Computed values

InF$_3$ (bulk) in R-3c, etch reaction InF3(s) + 2 HNMe2(g) → InF(NMe2)2(g) + 2 HF(g)
functional: ωB97M-V//r²SCAN+rVV10
remark: only r2SCAN+rVV10 has a lab check's verdict
ΔE$_{rxn}$ per atom removed (overall reaction): 4.46 eV